Computed values

According to r2SCAN, the (211) surface of KAg(NO3)F [P212121] has a surface formation energy of 0.23 J/m2. According to r2SCAN+rVV10, the (001) As2 Au1 P1 surface [I-42d, tetragonal] has a surface formation energy of 0.54 J/m2. At the r2SCAN level, the (10-11) Mn11 Nb4 V3 surface [P-3m1, trigonal] shows a surface formation energy of 2.02 J/m2. According to r2SCAN, the (211) Mo1 V1 surface [Pm-3m, cubic] has a surface formation energy of 3.15 J/m2. According to r2SCAN, the (311) Fe4 Mn1 Ti1 surface [F-43m, cubic] has a surface formation energy of 2.28 J/m2. At the r2SCAN+rVV10 level, the (331) surface of YPtAuZn [F-43m] shows a surface formation energy of 1.19 J/m2. According to r2SCAN, the (10-11) surface of NiZnP2 [P-3m1] (no spin) (remark: perhaps lowered by a distortion) has a surface formation energy of 0.64 J/m2. At the r2SCAN+rVV10 level, the (110) As1 In4 Sb3 surface [P-43m, cubic] shows a surface formation energy of 0.57 J/m2.